Simulation summary

Compound	Symmetry	Theory	Frequency of the lowest Γ-point optical mode (negative values denote imaginary frequencies) [cm⁻¹]
TaWIrPt5	Amm2	PET-OMat-S (machine-learned potential)	67.27